First-principles data

Within mBJ, the zinc thallium chloride ZnTl2Cl2 (I4/mmm) is found to have a me* of 0.39 m₀.